First-principles data

With PBEsol on HSE06 geometries, we obtain for the Pt_{Si}–As_{Si} complex in diamond cubic Si (Fd-3m) (charge -1, spin 1, about C3v symmetry, nucleus: Si with 4 Si at 2.36 Å, 5.93 Å from the atom with the most spin, mean of 6 alike) (remark: the ground state is unsure; sensitive to the k-mesh) a N↑ − N↓ in the atom's Voronoi cell of 0.027 electrons.